When HfO2 [#14] (baddeleyite structure, axes a < b < c, β = 100°, in tension along [100], other stresses relaxed) is calculated with DFT-r2SCAN, the lowest phonon frequency (over a small supercell's wavevectors without the translations, negative if imaginary, at 11.2% tensile strain) is 2.32 THz.
We ran DFT-r2SCAN on Ge [Fd-3m] (in shear on (111) along [-1-12], other stresses relaxed) and found that its lowest phonon frequency (over a small supercell's wavevectors without the translations, negative if imaginary, at 14% shear strain) is 2.17 THz and its lowest phonon frequency (over a small supercell's wavevectors without the translations, negative if imaginary, at 21% shear strain) is 1.83 THz.